First-principles data

Compound & Case & Theory & Remark & Segregation energy from the film's middle (negative if favorable) [eV per Al] \\
\hline
free-standing ZrO2 slab (parent phase: polar orthorhombic Pca21, orientation: (010), cation layers: 6) & polar axis c, bare 2×1 supercell (54 Å²), 1 Al_Zr and 1 H_i in the outermost cation layer & LDA on r2SCAN+rVV10 geometries & the same calculation in r2SCAN+rVV10 missed its lab check & -1.122 \\